Simulation summary

* VPt₂ (space group No. 71), with the lattice vectors of VNi₂: DFT-PBE density of states within about 0.2 eV of the Fermi energy 0.495 states/eV per atom, average v_F 6.080 10⁵ m/s
* CoAuAl (space group P3m1): DFT-PBE density of states within about 0.2 eV of the Fermi energy 0.699 states/eV per atom, average v_F 3.356 10⁵ m/s, spin polarization ratio near the Fermi energy -36.17 %, max. atomic spin moment m_s 0.962 μ_B